In experiments on Pt2Sr (Fd-3m), the density is 13.65 g/cm³ (Cu2Mg type (C15)) and a = 7.761 Å (MgCu2 type). When Pt2Sr (Fd-3m, #227) is calculated with DFT-PBE, the crystal density is 12.97 g/cm^3, the mean nearest-neighbour distance is 2.947 Å, the unit cell dimension a is 7.881 Å and the Pt-site bond length averaged over the 6 nearest neighbours is 2.786 Å.
When hcp rhodium metal is calculated with DFT-PBEsol, the lowest zone-center optical phonon frequency (negative if imaginary) is 159.4 1/cm.
We ran DFT-PBEsol on Hg4SSe2Te (P3m1, #156) and found that its ΔE_f is -0.2 eV per atom.
When Nb2AlKO6 (I-42m, #121) (using the KScNb2O6 cell parameters) is calculated with DFT-PBEsol, the mean nearest-neighbour distance is 2.048 Å and the Al-site bond length averaged over the 4 nearest neighbours is 1.954 Å.